DFT-PBEsol run on Ru substituting for Si at the (110) twin boundary in MnP-type NiSi, 1.47 solute atoms per nm² (remark: not checked against measurements) finished: ΔE_seg, most stable site, referenced to the like site in bulk NiSi (negative for binding) = -1.15 eV